HSE06 on r2SCAN geometries gives a Zn atom (bonded to 5 O; 3.78 Å from the defect) at interstitial H (charge -1; as a hydroxyl; nearest metals Zn at 2.2 Å, Zn at 2.3 Å, Zn at 2.4 Å, Zn at 2.6 Å and In at 2.8 Å) in a-In-Zn-O (cation ratio In:Zn = 1:3) (remark: such values missed their lab check; a learned potential made the glass; it may ionize in a larger cell; metals trap two of the electrons, and in HSE06 such forms are almost never as stable as charge +1) an electric quadrupole interaction constant C_Q(⁶⁷Zn) of 25.2 MHz.

LAK on r2SCAN geometries gives a Zn atom (bonded to 4 O; to 5 O without the defect; 2.26 Å from the defect) at an O vacancy (charge +2; the missing O was bonded to 2 In and 2 Zn; nearest metals Zn at 2.3 Å, Zn at 3.1 Å, In at 3.1 Å and In at 3.2 Å) in amorphous InGaZnO4 of low density (5.24 g/cm³) (remark: such values missed their lab check; a learned potential made the glass) an electric quadrupole interaction constant C_Q(⁶⁷Zn) of 29.6 MHz.